Simulation summary

Calculations on NaMnSb (space group P4/nmm) with DFT-PBEsol yield an atomic volume of 23.0 Å³ per atom.